| crystal | case | functional | remark | coating-induced work function change [eV] |
|---|---|---|---|---|
| bare Al(111) | ordered monolayer of the phosphonic acid C4H11O3P (R-PO(OH)2 → RPO3H* + ½ H2, R = butyl), 4.15 molecules per nm², 2 per cell | rev-vdW-DF2 | this kind of calculation missed its lab check; such changes were mostly too negative; a thicker slab binds a little more weakly | -1.76 |
| bare RuAl(110) | ordered monolayer of the alcohol C8H18O (R-OH → RO* + ½ H2, R = octyl), 3.99 molecules per nm², 1 per cell | optB88-vdW on rev-vdW-DF2 geometries | this kind of calculation missed its lab check; r2SCAN+rVV10's magnetism here may be an artefact; such changes were mostly too negative; noisy by about 0.05 eV | -1.91 |